PtPdCo2Ge4 (Pm) was studied in RPBE (remark: doubtful: it includes the strain energy of another functional's geometry), where its ΔE_f equals -0.20 eV atom⁻¹.
Within PBEsol, NiCoPt2 (Cmmm) (-2% biaxial strain in the (010) plane) is found to have a distance from Ni to its farthest first-shell neighbor of 2.619 Å and an ε_⊥ (normal to the (010) plane) of 2.322 %.
Within PBE, WMoO6 (P4mm) (+1% biaxial strain in the (001) plane) is found to have a strain energy E_s of 3.358 meV atom⁻¹ and a mean in-plane stress (negative in compression) of 3.898 GPa.
Within PET-OMAD-S (machine-learned potential), PNbAs2I2 (Imm2) is found to have a cell volume per atom of 26.4 Å3/atom.
Within PBEsol, Ni4AgCuSb2 (Pm) is found to have a ΔE_f of -0.03 eV atom⁻¹.
Within PBEsol, Ti2WSi2Ge4 (C2) (+2.4% uniaxial strain along [010]) is found to have an electronic density of states near the Fermi level (within about 0.2 eV) of 0.311 states/eV per atom, a strain energy E_s of 7.071 meV atom⁻¹ and a tension-positive uniaxial stress of 6.300 GPa.
rock-salt lithium iodide was studied in MACE-MPA-0 (machine-learned potential), where its bulk modulus K equals 19 GPa. When it is measured, the bulk modulus is 17.2 GPa (rocksalt, 298 K, isothermal, from compiled compressibilities).
ordered Ge0.5Si0.5O2 (P21) (+1% axial strain in the [100] direction) was studied in HSE06@PBE, where its calculated band gap equals 5.90 eV.
Within PET-OMat-S (machine-learned potential), PbZrTe3 (P63/mmc) is found to have a cell volume per atom of 33.2 Å3/atom.
Within r2SCAN, TiRuIrAl (P4mm) (remark: without LO-TO splitting) is found to have a maximum zone-center phonon frequency (no LO-TO splitting) of 413 1/cm.
Al3As2P (P3m1) was studied in GFN1-xTB (tight binding) (remark: without LO-TO splitting), where its maximum zone-center phonon frequency (no LO-TO splitting) equals 408 1/cm.
ordered Ba0.5Sr0.5HfO3 (Imm2) (P = 10 GPa) was studied in HSE06+D3(BJ)-ATM, where its calculated band gap equals 5.65 eV.